- CuMgCoO3 (space group C2): r²SCAN+U energy of formation -1.67 eV per atom
- La₄O₅ (space group #164): r²SCAN+rVV10 energy of formation -3.45 eV per atom
- RhZn₃As₃ (space group #4): r²SCAN+rVV10 energy of formation -0.24 eV per atom
- In2MoO5 (space group P21/c): HSE06 hybrid DFT energy of formation -1.67 eV per atom
- Ag2NiCl6 (space group C2/m): r²SCAN+U energy of formation -0.66 eV per atom
- Cu3FeRh4O9 (space group P-6m2): r²SCAN+U energy of formation -0.99 eV per atom
- YMn3O5 (space group P63/mmc): r2SCAN meta-GGA energy of formation -2.51 eV per atom
- RhPdZn2 (space group Fm-3m): r2SCAN meta-GGA energy of formation -0.56 eV per atom
- BiNbO₄ (space group #15): r²SCAN+rVV10 energy of formation -2.34 eV per atom
- Au₂ZrOSe₄ (space group #6): r²SCAN+rVV10 energy of formation -0.91 eV per atom
- Sr₂CuNiCoFeN₄ (space group #1): r2SCAN meta-GGA energy of formation -0.31 eV per atom
- ScCr₂As₂ (space group #164): r²SCAN+rVV10 energy of formation -0.75 eV per atom
- Ni2MoO5 (space group P-1): r²SCAN+U energy of formation -1.56 eV per atom
- HfNbMn₃Al (space group #186): r2SCAN meta-GGA energy of formation -0.24 eV per atom
- Cu2Ti2O5 (space group C2/m): r2SCAN meta-GGA energy of formation -2.36 eV per atom
- Ca₂PtGeP₄ (space group #1): r2SCAN meta-GGA energy of formation -0.89 eV per atom